Computed values

Crystal; Theory; Remark; Doublet-minus-quartet energy [kJ/mol]
gaseous Ir(CH3CH2O)F5; PW6B95-D3(BJ)//ωB97X-D3(BJ); "the doublet is spin-contaminated, so the true gap may be twice this; strong spin-orbit coupling is left out"; 32.1
gaseous Co(SiClF2)Cl; r2SCAN-D4//ωB97X-D3(BJ); a ground state's spin is unsure; -8.0